Within r2SCAN+rVV10, perovskite CaTiO₃ with 1 Ca replaced by Y and 1 Ti by Al in a supercell of 8 formula units (one quasi-random cell, stress-free, space group P1) (remark: not checked against measurements) is found to have an effective coordination number of Y of 7.7, a maximum deviation of yttrium from its ideal crystallographic position of 0.36 Å, a mean Ti–X distance (X = bonded atom) of 1.950 Å, a d_min of Ti bonds of 1.903 Å, an effective coordination number of Ti of 6 and a maximum deviation of titanium from its ideal crystallographic position of 0.05 Å.
Within LAK on r2SCAN geometries, an O atom (bonded to 1 In, 2 Ga and 1 Zn at 1.87 to 2.39 Å) in amorphous In-Ga-Zn-O (In:Ga:Zn = 2:2:1) (defect-free, quenched sample 6) (remark: such values missed their lab check; a learned potential made the glass) is found to have a C_Q (e²qQ/h) of ¹⁷O of 3.59 MHz.
Within r2SCAN, an In atom (bonded to 5 O; 3.97 Å from the defect) at an O vacancy (charge 0; the missing O was bonded to 3 In; nearest metals In at 1.7 Å, In at 1.8 Å, In at 2.8 Å, In at 3.3 Å and In at 3.7 Å) in amorphous indium-zinc oxide (2:1 In:Zn) (remark: not checked against measurements; a learned potential made the glass; with the core hole its sign may differ) is found to have an initial-state In 1s core-level binding energy shift relative to the In average in the defect-free film of 0.02 eV and an initial-state indium 1s core-electron binding energy minus that of the same atom without the defect of 0.01 eV.
an isolated neutral Se–Ba atom pair (lowest electronic state found, spin-unrestricted) was studied in scalar-relativistic r2SCAN (remark: spin-contaminated, so the true ground state's may differ), where its excess of α over β electrons at an interatomic distance of 1.6 Å equals 0.00.
the PHF⁻ + F dissociation channel of electron attachment to an isolated PHF₂ molecule was studied in PBE0-D3(BJ)//ωB97X-D3(BJ) (remark: not checked against measurements), where its E_th (thermochemical, 0 K) equals 4.09 eV.
A Ni interstitial (Niᵢ) in monoclinic HfO₂ (charge -1, spin 1/2, about C1 symmetry, nucleus: Hf with 7 O at 2.04 to 2.29 Å, 4.24 Å from the atom with the most spin) was studied in HSE06 (remark: hardly checked against measurements for such a metal; this charge is never the stable one; the orbital term is left out, and may be large; the isotropic part lacks core polarization), where its ¹⁷⁷Hf principal hyperfine coupling constant (smallest in magnitude) equals 40.1 MHz, its ¹⁷⁷Hf HFC principal value A_ii (second largest in magnitude) equals 41.0 MHz and its principal component of A(¹⁷⁷Hf) with the largest absolute value equals 43.8 MHz.
Within r2SCAN+rVV10//rev-vdW-DF2, the reaction Ti(N(CH3)2)2(NH3)Cl* → Ti(N(CH3)2)2(NH3)* + Cl* on N/Ti-terminated TiN(100) (remark: this method puts whole depositions too far uphill) is found to have a ΔE_rxn (species adsorbed separately) of 0.83 eV.
gaseous ZrCl3(dmp) (name: trichloro(3-dimethylaminopropyl)zirconium) was studied in binary-encounter-Bethe (BEB) theory on Hartree-Fock orbitals with an ωB97M-V threshold (remark: not checked against measurements; Hartree-Fock's electronic state may differ from DFT's), where its electron-impact ionisation rate coefficient for Maxwellian electrons at kT = 2 eV equals 4.8e-16 m³/s, its electron-impact ionisation rate coefficient for Maxwellian electrons at kT = 3 eV equals 4.4e-15 m³/s, its electron-impact ionisation rate coefficient for Maxwellian electrons at kT = 5 eV equals 3.2e-14 m³/s and its electron-impact ionisation rate coefficient for Maxwellian electrons at kT = 10 eV equals 1.8e-13 m³/s.